Simulation summary

Task: estimate the r2SCAN on r2SCAN+rVV10 geometries result for a C atom (in C10H14IrO4; bonded to 3 H and C; C-C 1.52 Å; one of 2 alike) of the adsorbed product of the step O-H* + Ir(acac)3 → O-Ir(acac)2* + Hacac on α-Al2O3 (0001) (hydroxylated, bridging OH: 15.3 nm⁻²) (coverage 0.73 per nm²) (remark: the product may have lower forms).
Answer: ground-state q_Bader(C) -0.05 e, Bader charge of C with the core hole (hole charge included) -1.12 e, screening electrons gained by the adsorbate with the core hole (Bader count, which overstates charge transfer) 0.13 and range of initial-state C 1s core-level shifts among like atoms (max − min) 0.09 eV

Task: estimate the r2SCAN on r2SCAN+rVV10 geometries result for a C atom (in C6H16N2Zr; bonded to 3 H and C; one of 2 alike) of the adsorbed product of the step O-H* + O-Zr(NEtMe)3* → (O)2Zr(NEtMe)2* + HNEtMe (earlier: Zr(NEtMe)4 binds at O-H and loses NEtMe as HNEtMe) on amorphous SiO2 with 4.1 OH per nm² (coverage 0.69 per nm²) (remark: one small patch, and a learned potential made the glass; the surface is metastable, as it has a lower form; the product may have lower forms).
Answer: ground-state q_Bader(C) -0.01 e, Bader charge of C with the core hole (hole charge included) -1.11 e, screening electrons gained by the adsorbate with the core hole (Bader count, which overstates charge transfer) 0.07 and range of initial-state C 1s core-level shifts among like atoms (max − min) 0.11 eV

Q: What does r2SCAN on r2SCAN+rVV10 geometries give for a C atom (bonded to 3 F and C; C-F 1.33 to 1.37 Å, C-C 1.53 Å) of intact adsorbed hexafluoroacetylacetone (enol) on hydroxylated monoclinic HfO2(001), with 7.6 bridging OH per nm² (coverage 0.95 per nm²) (remark: at best metastable, as a reacted form is lower)?
A: The ground-state q_Bader(C) is 1.80 e, the Bader charge of C with the core hole (hole charge included) is 0.87 e and the screening electrons gained by the adsorbate with the core hole (Bader count, which overstates charge transfer) is 0.15.

Q: What does r2SCAN meta-GGA give for a substitutional beryllium impurity at the carbon site in 4H-silicon carbide (4H polytype, charge +4, on the C site with 4 Si at 1.89 Å)?
A: The average Bader charge of 2 C atoms 3.9 Å from the defect center is -2.70 e.

Q: What does r2SCAN on r2SCAN+rVV10 geometries give for a C atom (bonded to H, 2 C and Ru; one of 4 alike) of intact adsorbed Ru(EtCp)2 on Cu(100) (clean surface) (coverage 0.99 per nm²) (remark: partly dissociated, with a bond stretched by over 18%; a charge-transfer final state, so the main line may lie higher)?
A: The Bader charge of C with the core hole (hole charge included) is -1.25 e and the screening electrons gained by the adsorbate with the core hole (Bader count, which overstates charge transfer) is 0.89.

Task: estimate the r2SCAN on r2SCAN+rVV10 geometries result for a C atom (bonded to 2 F and 2 C; C-F 1.33 Å, C-C 1.57 to 1.58 Å; one of 3 alike) of intact adsorbed octafluorocyclobutane on bare β-Si3N4 (0001) surface (coverage 0.67 per nm²) (remark: the surface is metastable, as it has a lower form; at best metastable, as a reacted form is lower).
Answer: ground-state q_Bader(C) 1.35 e and range of initial-state C 1s core-level shifts among like atoms (max − min) 0.18 eV

Q: What does r2SCAN on r2SCAN+rVV10 geometries give for a C atom (bonded to 3 H and C) of intact adsorbed EtSH on bare Si0.5Ge0.5(100) in the p(2×2) buckled-dimer reconstruction (coverage 0.82 per nm²) (remark: one random arrangement of the alloy)?
A: The ground-state q_Bader(C) is 0.01 e, the Bader charge of C with the core hole (hole charge included) is -1.07 e and the screening electrons gained by the adsorbate with the core hole (Bader count, which overstates charge transfer) is 0.21.

Task: estimate the r2SCAN on r2SCAN+rVV10 geometries result for a C atom (in C11H25HfN3; bonded to 3 H and N; C-N 1.47 Å) of reacted HfCp(NMe2)3 (turned into C11H25HfN3 (with H2 from the slab, on O)) on hydroxylated β-Ga2O3(010) surface with 5.8 terminal and 5.8 bridging OH groups per nm² (coverage 0.73 per nm²) (remark: other products may be lower).
Answer: ground-state q_Bader(C) 0.35 e, Bader charge of C with the core hole (hole charge included) -0.79 e and screening electrons gained by the adsorbate with the core hole (Bader count, which overstates charge transfer) 0.10

Q: What does r2SCAN on r2SCAN+rVV10 geometries give for a C atom (bonded to 3 H and Al; one of 2 alike) of intact adsorbed AlHMe2 on bare TiN(100) (coverage 0.86 per nm²) (remark: the hole is probably overscreened in this small cell)?
A: The Bader charge of C with the core hole (hole charge included) is -1.40 e and the screening electrons gained by the adsorbate with the core hole (Bader count, which overstates charge transfer) is 0.41.

Q: What does r2SCAN on r2SCAN+rVV10 geometries give for a C atom (in C5H16NSi, which has no bond to the surface; bonded to 3 H and Si; C-Si 1.85 Å; one of 2 alike) of reacted SiMe3(NMe2) (turned into C5H16NSi (with H from the slab, with no bond to the surface)) on OH-terminated GaN(0001) with H2O replacing OH on one in four of the top Ga atoms (coverage 0.95 per nm²) (remark: the slab has an unscreened polarization field; the surface is metastable, as it has a lower form; other products may be lower)?
A: The ground-state q_Bader(C) is -0.82 e, the Bader charge of C with the core hole (hole charge included) is -1.45 e, the screening electrons gained by the adsorbate with the core hole (Bader count, which overstates charge transfer) is 0.07 and the range of initial-state C 1s core-level shifts among like atoms (max − min) is 0.06 eV.